Simulation summary

| formula | symmetry | system | theory | remark | result |
|---|---|---|---|---|---|
| Cu | Fm-3m | Mn-O pair (Mn on Cu's site and interstitial O), 108-site supercell, 4.07 Å apart, sharing 1 host neighbour, O beside 6 Cu | DFT (r2SCAN) | - | d_min(O-Cu) 1.95 angstrom |
| isolated Sb adatom on a 1T-SnS2 monolayer | - | - | HSE06//r2SCAN+rVV10 | the same calculation in r2SCAN+rVV10 missed its lab check on barriers; the program warned about an electronic state | hopping barrier along the easiest diffusion direction 0.139 eV |
| reaction Zr(CH3O)(MeCp)(CH3)* → Zr(CH3O)(MeCp)* + CH3* on Al-terminated D023-ZrAl3(110) | - | - | RPBE//rev-vdW-DF2 | this method puts whole depositions too far uphill | reaction energy with each species adsorbed separately -0.48 eV |
| MoC | P-6m2 | Mn on Mo's site | DFT (r2SCAN) | not checked against measurements | solution energy of Mn relative to bulk Mn and bulk Mo 1.49 eV |
| zircon (ZrSiO4) | - | Al_Si–Y_Zr center, charge -1, spin 1/2, about Cs symmetry, nucleus: Si with 4 O at 1.62 to 1.63 Å, 3.41 Å from the atom with the most spin | PBEsol on HSE06 geometries | - | atomic spin population (Voronoi partitioning) -0.001 electrons |
| a-HfSiO4 | - | reaction Hf-O + H2S → Hf-SH + H-O of one molecule with one Hf-O bond, attack at the Hf of one HfO6 unit, 2.06 Å bond taken as typical, leaving O shared by 3 Hf at 111° and 115° to this bond | r2SCAN+rVV10 | a learned potential made the glass; other bonds change too; the attacked bond doesn't fully break | transition-state ΔZPE with respect to the free molecule and the bare glass 0.02 eV; ΔE_ZPE for the reaction (starting from the free gas and the empty glass) 0.18 eV |
| 4H-SiC | - | pair made of a Sc substitutional on Si and a vanadium substitutional on Si, 4H polytype, charge 0, on the Si site with 4 C at 1.88 to 1.89 Å and the Si site with 4 C at 1.89 to 1.90 Å, atom: Sc with 4 C at 2.10 to 2.15 Å, part of the defect | PBEsol ΔSCF on r2SCAN geometries | such values missed their lab check, which had only other elements | Sc 2p BE shift referenced to the scandium-on-silicon defect with charge -1 0.64 eV |
| baddeleyite (ZrO2) | - | Cl_O–Y_Zr center, charge 0, on the O site with 3 Zr at 2.05 to 2.16 Å, atom: Cl with 4 Zr at 2.44 to 3.28 Å, 9 O at 2.62 to 3.02 Å and 1 Y at 2.69 Å, part of the defect | PBEsol ΔSCF on r2SCAN geometries | such values missed their lab check, which had only other elements | Cl 2p BE shift referenced to the chlorine-on-oxygen defect with charge +1 -0.25 eV |
| Sn at the (10-13)[1-210] symmetric tilt grain boundary in hcp Ru | - | substituting for Ru 3.6 Å from the boundary plane, one solute atom per 0.67 nm² | DFT (r2SCAN) | this method missed its lab check | E_seg vs. substitutional solute in bulk Ru (E_seg < 0: segregation favored) -0.06 eV |
| interstitial O in amorphous InGaZnO4 (cooled at 270 K/ps) | - | mean over sites | DD-PBE0 | a learned potential made the glass; not checked against measurements; it may sooner change its charge at some sites; a lower hop is often missed | lowest single-hop barrier (charge -2, the spare oxide ion moves on) 0.80 eV |
| Co(Me-amd)2 adsorbed on Co/Si-terminated CoSi2(110) | - | Me-amd: N,N'-dimethylacetamidinate | r2SCAN+rVV10//rev-vdW-DF2 | the same calculation in rev-vdW-DF2 missed its lab check; may be bound too weakly, as this method favours another spin | E_ads (negative if bound) -3.77 eV; formation energy taking Co(s), CH4(g), NH3(g) and H2(g) as the reference states 8.07 eV |
| single H trapped at an O vacancy in amorphous In–Hf–O with an In:Hf cation ratio of 5:1 | - | mean over 3 sites with 3 In around the site, Fermi level at the conduction band minimum, against ½O2 and ½H2 | hybrid DFT (HSE06) | a learned potential made the glass; not checked against measurements | energy of formation for charge state +1 2.69 eV |
| Ga(OH)2(H2O)-PH2 + Cl2 reaction in water (Ga–P bond oxidation, cluster model of GaP) | - | 3 additional explicit water molecules, 1 M etchant, stepwise oxidation | r2SCAN-D4/SMD//B3LYP-D4 | this method missed its lab check; no saddle was found, so a constrained structure stands in for it; includes the metal's uptake of water; the metal may hold too few waters | Gibbs energy of the first transition state relative to the separated reactants, P-Cl forms and Cl-Cl breaks, 25 °C 2.9 kJ/mol |
| Al3Sc | Pm-3m | randomly distributed P_Al substitutional defects, 12.0 defects per 100 lattice sites, i.e. 16% of the Al sublattice | LDA on PBEsol geometries | - | Fermi-level DOS per atom 0.40 states/(eV atom) |
| clean In0.5Ga0.5As(110) surface | - | etch step *GaBr + HBr(g) → *GaBr-Br + H (on 1 As), where Br is shared with Ga (HBr splitting its H-Br bond; once the site has reacted with 1 HBr), 1.46 nm² surface cell | r2SCAN+rVV10 | the alloy is an ordered stand-in; the molecule first splits at other atoms; the saddle covers only a later part of the step; charges from the smooth valence density | net Bader charge on the Ga atom involved in the reaction at the transition state 0.98 e; net Bader charge on the As atom involved in the reaction at the transition state -0.28 e; net Bader charge on the Br atom involved in the reaction at the transition state -0.59 e; net Bader charge on the H atom involved in the reaction at the transition state -0.19 e |
| W_Hf defect near the amorphous HfO2/1L WS2 interface | - | layer: amorphous HfO2, distance from interface 1: 2.2 Å, bonded atoms: 7 O | HISS | one site in one model; the defect moves or rebonds away from this site; the same calculation in HSE06 missed its lab check | effective electron correlation energy, U_eff, of the defect in charge state -1 1.17 eV |
| amorphous phase of In-Ga-Zn-O with 2:3:1 cation stoichiometry | - | O atom (neighbours Zn at 1.97 Å (which has 5 O), Ga at 1.98 Å (5 O), In at 2.24 Å (5 O), In at 2.41 Å (5 O)), pristine, quenched model 4, 1 eV broadening, energies calibrated against the measured ZnO peak | LAK with a full core hole on r2SCAN geometries | such values missed their lab check; a learned potential made the glass | oxygen K-edge photoabsorption onset (defined by σ reaching 0.25 Mb) 531.49 eV; center of gravity of the O K-edge absorption from 528 to 548 eV 538.42 eV; O K-edge XAS peak position (1st of 3 peaks) 533.1 eV; O K-edge absorption peak energy (2nd of 3 peaks) 537.0 eV; O K-edge XAS peak energy E_peak (3rd of 3) 544.6 eV |
| amorphous In-Zn oxide (In:Zn = 1:5) | - | hydroxyl's O at interstitial H (charge +1) | LAK with a full core hole on r2SCAN geometries | such values missed their lab check; a learned potential made the glass; some sites include a lasting rearrangement of the glass | O K-edge XAS onset energy averaged over 27 sites (at a cross section of 0.25 Mb, broadened by 1 eV, aligned to the experimental ZnO peak) 533.38 eV; O K-edge onset (σ = 0.25 Mb, 1 eV broadening, calibrated to expt. ZnO peak, min. of 27 sites) 531.99 eV; highest O K-edge XAS onset energy among 27 sites (at a cross section of 0.25 Mb, broadened by 1 eV, aligned to the experimental ZnO peak) 534.00 eV; spread (1 s.d.) of the X-ray absorption onset at the oxygen K edge among 27 sites 0.38 eV; average O K-edge XAS onset for the 6 atoms with 1 In and 2 Zn nearest neighbors (σ_abs = 0.25 Mb, 1 eV broadening, calibrated against the measured peak of ZnO) 533.43 eV; 19-site average of the K-shell photoabsorption threshold Eth of O in 3-fold Zn coordination (0.25 Mb crossing, 1 eV smearing, calibrated to the experimental ZnO peak position) 533.37 eV |
| gas-phase oxygen transfer Ir(Me-amd)(CO) + N2O → IrO(Me-amd)(CO) + N2 | - | Me-amd: N,N'-dimethylacetamidinate | transition-state theory with Eckart tunneling on PW6B95-D3(BJ)//ωB97X-D3(BJ) | the same calculation in ωB97M-V missed its lab check on rates; needs a change of spin, so may be far slower; strong spin-orbit coupling is left out; a far lower saddle may exist | log10 k (k in cm³ molecule⁻¹ s⁻¹, 100 °C, singlet path, high-pressure limit) -15.6; log10 k (k in cm³ molecule⁻¹ s⁻¹, 200 °C, singlet path, high-pressure limit) -15.4; log10 k (k in cm³ molecule⁻¹ s⁻¹, 300 °C, singlet path, high-pressure limit) -15.2; log10 k (k in cm³ molecule⁻¹ s⁻¹, 400 °C, singlet path, high-pressure limit) -15.0 |
| the aqueous cleavage of the Ge-O bond of Ge(GeH3)2(OH)-OGeH3 (a cluster model of germanium's native oxide) by HCl | - | 3 further explicit waters, etchant at 1 mol/L, its parts already together, associative path | LC-ωPBE-D3(BJ)/SMD//B3LYP-D4 | this method missed its lab check; the change with temperature is unreliable | log10 k (Eyring, per bond, k in s⁻¹, 80 °C, 1 M preassociated etchant) 8.3 |
| amorphous Ga-Zn oxide (Ga:Zn = 1:2) | - | O atom (neighbours Ga at 1.87 Å (which has 4 O), Ga at 1.88 Å (4 O), Ga at 1.91 Å (4 O)), defect-free, quenched sample 3, 1 eV broadening, energy scale calibrated to ZnO's measured peak | r2SCAN with half a core hole | not checked against measurements; a learned potential made the glass | O K-edge absorption cross section at the 1st of 2 peaks 1.62 Mb; absolute height of the 2nd of 2 peaks in the oxygen K-edge absorption spectrum 0.38 Mb |
| hydroxylated (101) surface of α-cristobalite SiO2, 4.9 OH nm⁻², all single silanols | - | reaction O-Mn(C5H5)* + N2H4 → O-Mn(NHNH2)* + CpH (co-reactant's ligand exchange; following O-H* + MnCp2 → O-Mn(C5H5)* + CpH; the grafted Mn is bonded to one O and one OH of the surface), 1.63 nm² surface cell | transition-state theory on ωB97M-V//r2SCAN+rVV10 | r2SCAN+rVV10 missed its lab check on barriers; the products lie above the transition state; the reference surface isn't in its lowest form | log₁₀ of the rate of crossing the barrier from the gas, per free site, in s⁻¹, at p = 1 Torr and T = 200 °C -1.7; log₁₀ of the rate of crossing the barrier from the gas, per free site, in s⁻¹, at p = 1 Torr and T = 300 °C -1.3; log₁₀ of the rate of crossing the barrier from the gas, per free site, in s⁻¹, at p = 1 Torr and T = 400 °C -1.0; log10(k/s⁻¹) from the adsorbed state at 100 °C -4.1; log10(k/s⁻¹) from the adsorbed state at 200 °C -0.6; log10(k/s⁻¹) from the adsorbed state at 300 °C 1.6 |
| solution-phase equilibrium C2H3O2⁻ + [Co(C2H3O2)(H2O)5]²⁺ ⇌ [Co(C2H3O2)2(H2O)4]⁺ + H2O (solvent: water) | - | ligand, in any protonation state: acetate | ωB97M-V/SMD//B3LYP-D4 with 12 explicit outer waters | this method missed its lab check; the method's mean absolute error on like measurements is 2.5 log units | log stability constant (log₁₀ K) at 25 °C 4.4; standard free energy of reaction (ΔG°_r, 25 °C) -25.3 kJ/mol |
| InP | - | Cd_In–P_In center, q = -1, point group C1 | PBEsol at r2SCAN's lattice | - | average distance between the defect P atom and 3 neighboring P atoms (64-site supercell, single k-point) 2.266 angstrom |